Calculated properties

[r²SCAN+rVV10] Ge(111) with every top Ge atom bearing a single F, etch step (*Ge)2GeF2 + Cl(g) → (*Ge)GeClF2 + *Ge• (Cl• breaking the Ge-Ge back bond; once the site has reacted with 1 F2), 1.25 nm² supercell (remark: an adsorbed atom starts beneath the surface; the path was followed in a higher electronic state): length of the Ge–Cl bond formed in the reaction, in the product geometry = 2.10 angstrom